Computed values

bare W(110), reaction MoOF4 → MoF4* + O* at a full inhibitor layer of acetylacetone (enol) (bound by Hacac → C5H7O2* + ½ H2; 2.7 per nm²), 1.48 nm² cell by r2SCAN+rVV10 (remark: not checked against measurements; from a constrained structure, not a true saddle; the adsorbed precursor is ionized, so this holds only at about one per cell) -> activation barrier (from the adsorbed state) 1.34 eV
α-cristobalite SiO2(101) with 4.9 single silanols per nm², reaction O-H* + B2H6 → O-B2H5* + H2 (first ligand exchange), 1.63 nm² cell by r2SCAN+rVV10 (remark: this method missed its lab check on barriers; a lower path may exist; other bonds change too) -> activation barrier (from the adsorbed state) 0.92 eV, transition-state energy (relative to the separated reactants) 0.63 eV, reverse barrier (from the adsorbed products) 0.63 eV, overall barrier (largest rise from any state to a later one, desorption included) 0.92 eV
a-Si3N4 with 4.3 NH2/nm² and 4.3 NH/nm², reaction N-H* + Ru(EtCp)(dmpd) → N-Ru(dmpd)* + EtCpH (Ru(EtCp)(dmpd) = (2,4-dimethylpentadienyl)(ethylcyclopentadienyl)ruthenium), 1.16 nm² periodic slab model by optB88-vdW//r2SCAN+rVV10 (remark: r2SCAN+rVV10 missed its lab check on barriers; crowded by its periodic images; its edge-sharing tetrahedra may be unusually reactive; one patch of a glass that a learned potential made; the slab has a lower form) -> activation barrier (from the adsorbed state) 1.95 eV, transition-state energy (relative to the separated reactants) 0.83 eV
amorphous HfO2 with 6.7×10¹⁴ OH/cm², reaction Hf(NO3)4 → Hf(NO3)3* + NO3*, 1.19 nm² periodic slab model by HSE06-D3(BJ)//r2SCAN+rVV10 (remark: r2SCAN+rVV10 missed its lab check on barriers; a higher saddle may lie on the way; a lower, reacted state exists; one patch of a glass that a learned potential made) -> activation barrier (from the adsorbed state) 0.18 eV
clean Si(001)-2×1, strained by +3.0% in its plane, with its top layer of P, reaction 2 P (top layer) → P2(g) + a dimer vacancy (desorption of a group V dimer) at the two atoms of one dimer (bare P and bare P), 2.51 nm² simulation cell by rev-vdW-DF2//r2SCAN+rVV10 (remark: not checked against measurements; for the first to leave a perfect terrace; no saddle was found) -> activation barrier 5.18 eV
bare Cu(110), reaction SiMe3(NMe2) → SiMe3* + NMe2* (dissociative adsorption), 1.08 nm² cell by rev-vdW-DF2//r2SCAN+rVV10 (remark: r2SCAN+rVV10 missed its lab check on barriers; a lower path may exist) -> activation barrier (from the adsorbed state) 1.51 eV, transition-state energy (relative to the separated reactants) 0.59 eV, reverse barrier 1.31 eV, overall barrier (largest rise from any state to a later one) 1.51 eV
bare Ge(100), with buckled dimers (p(2×2)), etch step PF3(g) → F (on 1 Ge) + PF2 (on 1 Ge) (PF3 breaking its P-F bond), 1.28 nm² cell by HSE06-D3(BJ)//r2SCAN+rVV10 (remark: not checked against measurements; a higher saddle may lie on the way) -> activation barrier (from the adsorbed state) 0.75 eV, transition-state energy (relative to the separated reactants) -0.03 eV, reverse barrier 0.48 eV
Si(110), with one H on each top Si atom, reaction Si-H* + B2H6 → Si-B2H5* + H2, 1.25 nm² cell by HSE06-D3(BJ)//r2SCAN+rVV10 (remark: r2SCAN+rVV10 missed its lab check on barriers; a lower path may exist) -> activation barrier (from the adsorbed state) 1.70 eV, transition-state energy (relative to the separated reactants) 1.47 eV
Re(0001) with 1.0×10¹⁴ cm⁻² Br adsorbed on the terrace, etch step *Re + *Br → ReBr(g) (the Re is an adatom, and takes Br from the terrace), in-plane supercell area: 1.05 nm2 by r2SCAN+rVV10 (remark: not checked against measurements) -> activation barrier 0.52 eV, reverse barrier (from an intermediate) 0.15 eV
F-terminated TiN(111) (a full F monolayer on the sites of the next N layer), reaction F* + BuSH → SBu* + HF (BuSH = butanethiol), 0.93 nm² periodic slab model by r2SCAN+rVV10 (remark: this method missed its lab check on barriers) -> activation barrier (from the adsorbed state) 1.41 eV, transition-state energy (relative to the separated reactants) 0.96 eV
amorphous Si28B6P4O75 (BPSG, 3 B : 2 P : 14 Si), reaction Si-O + NH3 → Si-NH2 + H-O of one molecule with one Si-O bond, at the bond site of the lowest-energy saddle point identified by rev-vdW-DF2 on r2SCAN+rVV10 geometries (remark: barely checked against measurements; the glass is a bond-switching model; probably about 0.2 eV too low, to judge by coupled cluster on molecules) -> activation barrier (from the molecule's lowest state beside the bond) 0.61 eV
a-InGaZnO4 surface, OH coverage 6.9 nm⁻², reaction O-H* + Ti(NMe2)4 → O-Ti(NMe2)3* + HNMe2 (first ligand exchange), 1.16 nm² simulation cell by HSE06-D3(BJ)//r2SCAN+rVV10 (remark: r2SCAN+rVV10 missed its lab check on barriers; a barrierless path may exist; one patch of a glass that a learned potential made; other bonds change too) -> activation barrier (from the start of the path) 0.01 eV, transition-state energy (relative to the separated reactants) -1.96 eV, reverse barrier (from the adsorbed products) 0.72 eV, overall barrier (largest rise from any state to a later one, desorption included) 0.45 eV
otherwise clean Si(001)-(2×1) surface, reaction Cl* + H* → HCl(g) (recombinative desorption) at the two atoms of one dimer (Si-Cl and Ge-H), 2.36 nm² simulation cell by r2SCAN+rVV10 (remark: this method missed its lab check on barriers; a lower path may exist; no saddle was found) -> activation barrier 2.49 eV
GeO2 in non-crystalline form, reaction Ge-O + H2O → Ge-OH + H-O of one molecule with one Ge-O bond, averaged over 3 representative bonds by r2SCAN+rVV10 (remark: barely checked against measurements; a learned potential made the glass; probably about 0.2 eV too low, to judge by coupled cluster on molecules; at some sites the attacked bond doesn't fully break; at some sites it includes the molecule's move from another atom, where it may react more easily) -> activation barrier (from the molecule's lowest state beside the bond) 1.37 eV
hydroxylated m-ZrO2(-111) with 4.5 bridging OH groups per nm², reaction O-H* + Hf(NMe2)4 → O-Hf(NMe2)3* + HNMe2 (first ligand exchange), 1.33 nm² simulation cell by RPBE//r2SCAN+rVV10 (remark: r2SCAN+rVV10 missed its lab check on barriers) -> activation barrier (from the adsorbed state) 0.27 eV, transition-state energy (relative to the separated reactants) 1.09 eV, reverse barrier (from the adsorbed products) 0.72 eV, overall barrier (largest rise from any state to a later one, desorption included) 1.09 eV
fluorinated β-Ga2O3(010), with 2.9 terminal F and 8.7 bridging F per nm², etch step HBr(g) → Br (on 1 Ga) + H (on 1 O) (HBr splitting its H-Br bond, starting over Ga and O), lateral cell size: 1.37 nm² by r2SCAN+rVV10 (remark: not checked against measurements; the surface is metastable, as it has a lower form) -> activation barrier (from the adsorbed state) 0.47 eV, transition-state energy (relative to the separated reactants) -0.30 eV, reverse barrier 0.55 eV